{"compound": "bare TiN(100)", "system": "reaction 2 PC6H6O3* → PC6H6O2* + PC6H5O3* + HO* at a full inhibitor layer of phenylphosphonic acid (bound by PhPO3H2 → PC6H6O3* + ½ H2; 4.5 per nm²), 1.78 nm² cell", "method": "transition-state theory on r²SCAN+rVV10", "remark": "this method missed its lab check on layers' densities and losses; a higher saddle may lie on the way; faster ways of decomposing weren't searched; other bonds change too; the product can fall back, so it assumes a further step that takes 1 s; the products may lie far above their lowest places; with estimated vibrations", "log10(r_net / s⁻¹) per site at 150 °C, competing reactions neglected": -16.7, "log10(r_net / s⁻¹) per site at 250 °C, competing reactions neglected": -13.4, "log10(r_net / s⁻¹) per site at 350 °C, competing reactions neglected": -11.1, "log10(r_net / s⁻¹) per site at 450 °C, competing reactions neglected": -9.4}
{"compound": "a-HfO2 with an OH site density of 6.7 sites/nm²", "system": "reaction O-H* + HfCl4 → O-HfCl3* + HCl at a full inhibitor layer of butyl(dimethylamino)dimethylsilane (bound by SiMe2(nBu)(NMe2) + H* → SiC6H15* + C2H7N; 2.5 per nm²), less one molecule per cell,, 1.19 nm² cell, gas at 10 Pa", "method": "transition-state theory on rev-vdW-DF2//r²SCAN+rVV10", "remark": "not checked against measurements; one patch of a glass that a learned potential made; with estimated vibrations", "log10(r_net / s⁻¹) per site at 150 °C, competing reactions neglected": 1.3, "log10(r_net / s⁻¹) per site at 250 °C, competing reactions neglected": 3.0, "log10(r_net / s⁻¹) per site at 350 °C, competing reactions neglected": 2.6}
{"compound": "Si-H-terminated α-cristobalite SiO2(101) (4.9 groups/nm²)", "system": "reaction Si-H* + Hf(NEtMe)4 → Si-NEtMe* + HfH(NEtMe)3 (Hf(NEtMe)4 = tetrakis(ethylmethylamido)hafnium), 1.63 nm² cell, gas at 10 Pa", "method": "transition-state theory on optB88-vdW//r²SCAN+rVV10", "remark": "r2SCAN+rVV10 missed its lab check on sticking probabilities; an unconfirmed saddle; with estimated vibrations", "log10(r_net / s⁻¹) per site at 150 °C, competing reactions neglected": -3.6, "log10(r_net / s⁻¹) per site at 250 °C, competing reactions neglected": -4.1, "log10(r_net / s⁻¹) per site at 350 °C, competing reactions neglected": -4.4, "log10(r_net / s⁻¹) per site at 450 °C, competing reactions neglected": -4.6}
{"compound": "bare W(110)", "system": "reaction MoCl5 → MoCl4* + Cl* at a full inhibitor layer of imidazole (bound by imidazole → C3H3N2* + ½ H2; 6.1 per nm²), less one molecule per cell,, 1.48 nm² cell, gas at 10 Pa", "method": "transition-state theory on r²SCAN+rVV10", "remark": "not checked against measurements; each molecule is taken to wait as the bound ion; the adsorbed precursor is ionized, so this holds only at about one per cell; the inhibitors move aside, over an unknown barrier; the product can fall back, so it assumes a further step that takes 1 s; with estimated vibrations", "log10(r_net / s⁻¹) per site at 250 °C, competing reactions neglected": -5.7, "log10(r_net / s⁻¹) per site at 400 °C, competing reactions neglected": -4.6, "log10(r_net / s⁻¹) per site at 550 °C, competing reactions neglected": -3.9}
{"compound": "bare Cu(111) surface", "system": "reaction AlH3(NMe3) → AlH3* + NMe3* (AlH3(NMe3) = trihydrido(trimethylamine)aluminium) at a full inhibitor layer of butanethiol (bound by BuSH → C4H9S* + ½ H2; 6.1 per nm²), less one molecule per cell,, 1.48 nm² cell, gas at 10 Pa", "method": "transition-state theory on rev-vdW-DF2//r²SCAN+rVV10", "remark": "not checked against measurements; a by-product's leaving isn't counted; a higher saddle may lie on the way; from a constrained structure, not a true saddle; other bonds change too; the product can fall back, so it assumes a further step that takes 1 s; the top may be a constrained point on the way into the layer; with estimated vibrations", "log10(r_net / s⁻¹) per site at 150 °C, competing reactions neglected": -6.2, "log10(r_net / s⁻¹) per site at 250 °C, competing reactions neglected": -7.5, "log10(r_net / s⁻¹) per site at 350 °C, competing reactions neglected": -8.4}